Calculated properties

When GaB2N2Sb [Fmm2] (in the GaB2N2As lattice) is calculated with TASK, the calculated smallest direct gap is 1.074 eV.
When Cu2CdSnTe4 [I-42m] (-1.5% uniaxial strain along [100]) is calculated with HSE06, the calculated smallest direct gap is 0.632 eV.
We ran HSE06 on a nanosheet of LaI3 (lanthanum triiodide) and found that its calculated smallest direct gap is 3.002 eV and its directional harmonic mean hole mass ⟨1/m_h*⟩⁻¹ is 0.462 mₑ.
We ran PBEsol+D3(BJ) on C6H2Br2N2O [P212121] (at 4 GPa) and found that its calculated smallest direct gap is 1.792 eV.
When SO3 (sulphur trioxide) [P-42_1c] is calculated with N12, the calculated smallest direct gap is 5.734 eV.
We ran B3LYP on Li2HAsS4 [P1] (in the Li2HPS4 lattice) and found that its calculated smallest direct gap is 3.582 eV.
When MgGa2S4 (magnesium thiogallate) [R3m] is calculated with HSE06, the calculated smallest direct gap is 1.787 eV.
When AgCdHgBSe4 [I-4] (+1% strain applied along the [100] axis) is calculated with vdW-DF-cx (remark: doubtful: the gap is so narrow that the bands may be crossed or inverted), the calculated smallest direct gap is 0.133 eV.
We ran HSE06 on CaNb2S6 [C2/m] (-2% uniaxial strain along [100]) and found that its calculated smallest direct gap is 1.861 eV, its strain energy E_s is 1.631 meV atom⁻¹ and its σ (uniaxial, tension positive) is -0.956 GPa.
When C8H18N2Te4 [C2/m] (-0.75% biaxial strain in the (100) plane) is calculated with HSE12, the calculated smallest direct gap is 2.018 eV and the directional harmonic mean hole mass ⟨1/m_h*⟩⁻¹ is 0.951 mₑ.
We ran DSH+SOC on MgHg2Zn3Te6 [Pmm2] and found that its calculated smallest direct gap is 1.385 eV.
We ran HSE06+D3 on carbon dioxide-III and found that its calculated smallest direct gap is 8.762 eV and its directional harmonic mean hole mass ⟨1/m_h*⟩⁻¹ is 2.992 mₑ.
When B7N3P3As [Imm2] (at a pressure of 8 GPa) is calculated with HSE06, the calculated smallest direct gap is 1.043 eV.
When K2Li4UO6 [P-3m1] is calculated with HSE06, the calculated smallest direct gap is 4.289 eV.
When BaB2GeO6 [R-3] is calculated with DD-r2SCANH, the calculated smallest direct gap is 8.076 eV.
We ran HSE06 on AgC2N3 [Pnma] (+2.4% biaxial strain in the (100) plane) and found that its calculated smallest direct gap is 5.086 eV.